Bi2AuRb2Cs3 (space group R-3m) was studied in r2SCAN+rVV10, where its effective mass of conduction electrons within the a–b plane equals 0.21 m_e and its effective mass of electrons along the crystallographic c axis equals 0.16 m_e.
SrPd3Si2 (space group Imma) was studied in DFT (r2SCAN) (remark: metallic, and in good metals electrons carry most of the heat), where its B/G ratio equals 2.43, its speed of longitudinal sound waves equals 5.09 km s⁻¹, its vt equals 2.62 km s⁻¹, its vm equals 2.94 km s⁻¹, its ΘD equals 337 K and its minimum phonon thermal conductivity equals 0.85 W/(m K).
AlF3 (space group Cmcm) was studied in r2SCAN shifted to the HSE06 gap, where its photon energy at which the direct absorption coefficient reaches 1 μm⁻¹ equals 10.91 eV, its calculated blueshift of the absorption onset from the bandgap equals 0.65 eV, its photon energy at which the direct absorption coefficient reaches 10 μm⁻¹ equals 11.28 eV, its direct optical absorption coefficient α at λ = 589 nm equals 0.00 per μm and its ideal solar conversion efficiency of a 0.5 micron thick PV cell without phonon-assisted absorption equals 0.0 %.
Within DFT (r2SCAN), Ag2Mg3La2 (space group C2/m) is found to have an elastic stiffness C44 of 32.2 GPa, an elastic stiffness C55 of 15.8 GPa, an elastic stiffness C66 of 24.4 GPa, an elastic stiffness C15 of 3.3 GPa, an elastic stiffness C25 of -1.2 GPa and an elastic stiffness C35 of 0.1 GPa.
Within DFT (r2SCAN), Li2(BH4)(NH2) (space group R-3) is found to have a shortest N–H bond length of 1.02 angstrom, a shortest B–H bond length of 1.22 angstrom, a shortest Li–H bond length of 1.98 angstrom and a shortest Li–N bond length of 2.03 angstrom.
MnGdGe (space group Pnma) was studied in DFT (r2SCAN), where its L* (CIELAB colour) equals 75, its a* (CIELAB colour) equals 0.00, its CIELAB b* equals 3 and its metric chroma C*ab equals 3.
Within DFT (r2SCAN), Sr2AuZnSn2 (space group P-6m2) is found to have a reflectance dip wavelength of 400 nm and a reflectance at the dip of 29 %.
Within DFT (r2SCAN), AlPd5Sc4 (space group P4/mmm) is found to have an Al-site Vzz of -0.62 ×10²¹ V/m², an EFG asymmetry parameter η at the Al site of 0.00, a modulus of the aluminum nuclear quadrupole coupling e²Qq/h of 2.20 MHz and a highest ν_NQR(Al) of 0.661 MHz.